Task: estimate the PET-OMat-S (machine-learned potential) result for a neutral Al-on-Ga antisite defect (5-fold site) in Ba<sub>2</sub>AuGa<sub>3</sub>Al<sub>4</sub> [P-4m2, No. 115] (30-atom cell, from the pure elements).
Answer: formation enthalpy 0.36 eV

Q: What does r2SCAN+rVV10+SOC give for a neutral La-on-Ir antisite defect in La<sub>8</sub>Ir<sub>3</sub>Te<sub>4</sub>Se [R-3m, No. 166] (32-atom cell, from the pure elements) (remark: doubtful: it includes the strain energy of another functional's geometry)?
A: The formation enthalpy is 3.57 eV.

Q: What does PBEsol give for a neutral Hg vacancy (site 1 of 3) in CdHg3ZnSe5 [Imm2] (30-atom cell, from the pure elements)?
A: The formation enthalpy is 2.21 eV.

Task: estimate the optPBE-vdW result for a neutral Ge vacancy defect in ZrGe<sub>2</sub>Si<sub>3</sub>N<sub>8</sub> [Imm2, No. 44] (28-atom cell, from the pure elements) (remark: doubtful: it includes the strain energy of another functional's geometry).
Answer: formation enthalpy 6.30 eV

Q: What does r2SCAN+D3(BJ)-ATM+SOC give for a neutral Te vacancy defect (next to 3 Hg and 1 Zn) in HgZn<sub>2</sub>STe<sub>2</sub> [P3m1, No. 156] (24-atom cell, from the pure elements) (remark: doubtful: it includes the strain energy of another functional's geometry)?
A: The formation enthalpy is 1.26 eV.

Q: What does PET-OMAD-S (machine-learned potential) give for a neutral Ge vacancy (site 2 of 4) in Sn5Ge7 [P2] (24-atom cell, Sn-rich)?
A: The formation enthalpy is 1.43 eV.

Task: estimate the PBEsol result for a neutral Ru vacancy defect (next to 8 Ru, 2 Ta and 2 Ti) in TiTaRu<sub>6</sub> [P4/mmm, No. 123] (32-atom cell, from the pure elements).
Answer: formation enthalpy 2.19 eV

Q: What does HSE06 give for a neutral Hf vacancy in HfAuAl [P31m] (27-atom cell, from the pure elements) (remark: doubtful: it includes the strain energy of another functional's geometry)?
A: The formation enthalpy is 2.82 eV.

Task: estimate the PET-OMAD-S (machine-learned potential) result for a neutral Al vacancy defect in Ti<sub>3</sub>Al [I4/mmm, No. 139] (36-atom cell, Ti-rich).
Answer: formation enthalpy 2.06 eV

Task: estimate the LAK result for neutral H at an interstitial site in ordered Si<sub>0.5</sub>Ge<sub>0.5</sub> [R3, No. 146] (48-atom cell, Si-rich) (remark: doubtful: it includes the strain energy of another functional's geometry).
Answer: formation enthalpy 1.64 eV

Q: What does SCAN+rVV10 give for a neutral Ba vacancy defect (8-fold site) in Ba<sub>2</sub>Ti<sub>2</sub>O<sub>5</sub> [P4/mmm, No. 123] (36-atom cell, from the pure elements) (remark: doubtful: it includes the strain energy of another functional's geometry)?
A: The formation enthalpy is 3.99 eV.

Q: What does HSE06 give for a neutral Cl vacancy defect (site 1 of 2) in K<sub>2</sub>TlSbCl<sub>6</sub> [R3, No. 146] (30-atom cell, from the pure elements) (remark: doubtful: it includes the strain energy of another functional's geometry)?
A: The formation enthalpy is 2.64 eV.

Q: What does r²SCAN give for a neutral Fe vacancy (site 2 of 3) in La2YFe9 [R-3m] (36-atom cell, from the pure elements)?
A: The formation enthalpy is 1.62 eV.

Q: What does PBEsol give for a neutral Mn-on-As antisite in CsMnAs [P4/nmm] (24-atom cell, from the pure elements) (remark: doubtful: this method may have relaxed the cell to another structure than the given one)?
A: The formation enthalpy is 4.48 eV.

Q: What does PBEsol give for a neutral Cr vacancy in HgCrF6 [R-3] (32-atom cell, from the pure elements)?
A: The formation enthalpy is 10.43 eV.

Q: What does r²SCAN give for a neutral O vacancy defect (site 1 of 2) in La<sub>2</sub>NiGaO<sub>6</sub> [C2/m, No. 12] (40-atom cell, from the pure elements) (remark: doubtful: the cell isn't fully relaxed)?
A: The formation enthalpy is 2.65 eV.